Computed values

[HSE06+D3(BJ)] V_S + N near the interface of amorphous HfO₂ on single-layer MoS₂, 1.5 Å into the monolayer MoS2 from interface 1 (remark: one site in one model; this method missed its lab check): Fermi level at the +1/0 charge-state crossover, relative to the monolayer MoS₂ VBM = 0.30 eV, Fermi level at the 0/-1 charge-state crossover, relative to the monolayer MoS₂ VBM = 0.90 eV
[DFT-PBEsol] (101)-oriented alpha-cristobalite SiO₂ with 4.9 Q3 Si-OH surface sites per nm², band of the Si-Si stretch of Si bonded to three Cl and Si (mixed with the symmetric Si-Cl stretch of Cl bonded to Si; one mode per cell) at the reacting site after the step O-SiMe3* + Si2Cl6 → O-Si(SiCl3)Cl2* + SiMe3Cl (earlier: SiMe3(NMe2) binds at O-H and loses NMe2 as HNMe2; SiCl3 = trichlorosilyl), 1.6 nm² cell (remark: not checked against measurements; the product may have lower forms): IR intensity per cell with the field normal to the surface = 0.1 km/mol
[RPBE on r²SCAN geometries] substitutional gallium on an copper site in a-Cu₅₀Zr₅₀, mean over sites (remark: not checked against measurements; a learned potential made the glass; some hops end in hardly any well; only 1 site gave a value; sites were chosen for an easy hop of the host's atom): jump barrier into an adjacent copper vacancy = 0.35 eV
[PBEsol ΔSCF on HSE06 geometries] amorphous HfO₂ on an amorphous Al₂O₃ substrate, O atom (bonded to 3 Al at 1.78 to 1.91 Å; 5.5 Å into the amorphous Al2O3 from the interface) in a stack (remark: atoms' shifts narrowly missed their lab check; one small model of the interface): O 1s core-level shift with respect to the mean binding energy in the a-Al₂O₃ interior = 0.09 eV, initial-state O 1s core-level shift with respect to the average line position inside the a-Al₂O₃ = 0.02 eV, final-state part of the O 1s CLS (vs. a-Al₂O₃ interior mean) = 0.07 eV
[ωB97M-V with measured sublimation enthalpies and rev-vdW-DF2's formation energy of the solid] the reaction 2 Ni(PF3)4(g) + 27 [Al(CH3)2Cl]2(g) + 57/2 H2(g) → Ni2Al3(s) + 24 Al(CH3)2F(g) + 27 Al(CH3)Cl2(g) + 33 CH4(g) + 8 PH3(g) (remark: this method missed its lab check): reaction enthalpy ΔH at T = 298 K = -1.43 eV
[DFT (r2SCAN)] indium impurity at the CSL Σ3 (112)[11̄0] symmetric tilt boundary in face-centred cubic rhodium, substituting on the most open Rh site, one solute atom per 0.71 nm² (remark: this method missed its lab check): E_seg relative to a substitutional site in bulk Rh (negative if bound) = -0.36 eV
[HSE06 on r²SCAN geometries] amorphous oxide of In and Ga in the atomic ratio 1:5, O atom (bonded to 2 In and 1 Ga; 3.30 Å from the defect) at an O vacancy holding two H (charge 0; as two H on metals; the missing O was bonded to 3 Ga; nearest metals Ga at 1.9 Å, Ga at 2.0 Å, Ga at 2.1 Å, Ga at 3.7 Å and Ga at 3.9 Å) (remark: such values missed their lab check; a learned potential made the glass): oxygen-17 quadrupolar coupling C_Q = 5.88 MHz
[r²SCAN with half a core hole] a-In–Ga–Zn–O with cation ratio In:Ga:Zn = 2:3:1, O atom (neighbours In at 2.05 Å (which has 5 O), In at 2.08 Å (6 O), In at 2.13 Å (6 O)), defect-free, quenched sample 5, 1 eV broadening, energy scale calibrated to ZnO's measured peak (remark: such values missed their lab check; a learned potential made the glass): rising-edge energy at 0.25 Mb in the O K-edge absorption spectrum = 531.10 eV, O K-edge XAS intensity-weighted average energy (IWAE, 528–548 eV) = 538.48 eV, position of the 1st of 2 absorption peaks at the O K edge = 532.7 eV, O K-edge NEXAFS peak energy (2nd peak out of 2) = 537.2 eV